Computed values

With MS0, we obtain for YAuPd4 (space group F-43m, no. 216) (remark: doubtful) a D(E) averaged from about 0.2 eV below to about 0.2 eV above E_F of 0.519 states/eV per atom. Calculations on ScSb3S3Te3 (space group Pm) with rev-vdW-DF2 yield a volume per atom of 28.6 Å^3/atom. Calculations on CoAg2Cu2 (space group I4/mmm, no. 139) ((001) in-plane biaxial strain of +1%) with mTASK yield a net magnetic moment μ of 0.38 μB/atom. Calculations on TaVIr10 (space group Imm2, no. 44) ((001) in-plane biaxial strain of +2.4%) with DFT-PBEsol yield a volume per atom of 14.6 Å^3/atom. With DFT (LDA), we obtain for CrN (space group I4/mmm) (+2% biaxial strain in the (110) plane) a computed E_g of 0.00 eV. Experimentally, C (Fd-3m) has a band gap of 5.47 eV (diamond, undoped). Calculations on diamond (carbon) with WC yield a computed E_g of 4.03 eV. With DFT-PBEsol, we obtain for Ni2CuSn (space group P4/mmm, no. 123) a D(E) averaged from about 0.2 eV below to about 0.2 eV above E_F of 0.554 states/eV per atom, a ⟨v_F⟩ of 4.604 10⁵ m/s, a shear modulus (VRH average) of 66.45 GPa, a Young's modulus (Voigt–Reuss–Hill average) of 176.5 GPa, a C11 of 238.0 GPa and a C12 of 125.2 GPa. Calculations on Tl2GeBr3Cl2I (space group Cm, no. 8) (using the Cs2GeBr3Cl2I cell parameters) with DFT-PBEsol yield an electron band mass of 0.60 m₀. Calculations on selenium monosulfide (space group P1, no. 1) with HSE06+D3 (remark: doubtful) yield a harmonic average of the effective mass of holes over crystal directions of 0.781 m₀. With DFT-r2SCAN, we obtain for CsRbPtH4 (space group I-4m2, no. 119) a formation energy of -0.47 eV per atom. With DFT-HSE06, we obtain for Mn4P3 (space group C2/m, no. 12) (at a pressure of 6 GPa) a net magnetic moment μ of 1.64 μB/atom. With LAK, we obtain for NaLi2MoO4 (space group I-42m, no. 121) a net magnetic moment μ of 0.12 μB/atom. Calculations on Sc3InAlN5 (space group R3m) (at 4 GPa) with DFT-PBEsol yield a volume per atom of 10.7 Å^3/atom. Calculations on ZrNi5As (space group P4/mmm, no. 123) with SevenNet-0 (machine-learned potential) yield a formation energy of -0.35 eV per atom. With B1WC, we obtain for Mo2OsTe4 (space group P-1, no. 2) a computed E_g of 1.01 eV. With r2SCAN+D3(BJ), we obtain for Ni3GeS2 (space group P63/mmc) a volume per atom of 14.8 Å^3/atom. Calculations on La3Cu (space group P4/mmm, no. 123) with TM (remark: doubtful: it includes the strain energy of another functional's geometry) yield a formation energy of 0.00 eV per atom. In experiments on unstrained NbSn2 (Fddd), the band gap is 0 eV (a metal, no gap). Calculations on NbSn2 (space group Fddd, no. 70) (using the WSn2 cell parameters) with DFT-HSE06 yield a computed E_g of 0.00 eV. With OFR2, we obtain for CaGaSn (space group P63/mmc, no. 194) a volume per atom of 24.7 Å^3/atom. With EAM (force field), we obtain for Au3Cu7 (space group C2/m, no. 12) a volume per atom of 13.5 Å^3/atom. With DFT-PBEsol, we obtain for FeCo3Ni4 (space group Immm, no. 71) a volume per atom of 10.5 Å^3/atom. Calculations on NaRhSe2 (space group R-3m, no. 166) with DFT-HSE06 yield a computed E_g of 1.66 eV. With DFT-PBEsol, we obtain for SbTe (space group Fm-3m, no. 225) a formation energy of 0.00 eV per atom. Calculations on Ruddlesden–Popper Sr3Ti2O7 (space group I4/mmm) (+1.5% biaxial strain in the (100) plane) with DD-RSH-CAM yield a computed lowest direct bandgap of 4.942 eV.